DFT results

DFT-r2SCAN predicts that Li migration by the interstitial mechanism in Hf (P63/mmc) has a magnetic moment of Li (at the transition state) of 0 μB, a relaxation volume (at the transition state) of 15.1 Å³ and a shortest Li-Hf distance (at the transition state) of 2.39 Å.
DFT-r2SCAN predicts that Li migration by the vacancy mechanism in Ti (P63/mmc) (on Ti's site, paired with a vacancy of Ti) (remark: a structure wasn't relaxed in its final electronic state) has a magnetic moment of Li (at the transition state) of 0 μB, a relaxation volume (at the transition state) of -5.4 Å³ and a shortest Li-Ti distance (at the transition state) of 2.66 Å.